Fe6Al7 in #166, (10-11) surface plane by r²SCAN → surface formation energy 1.89 J/m²